First-principles data

1. Ba2Ni2Si3Ge [Pm]: PET-OMat-S (machine-learned potential) (remark: doubtful: the reference from which the result counts may be unsound) energy of mixing from BaNiGe2 and BaNiSi2 in the Cmcm structure -6.923 meV/atom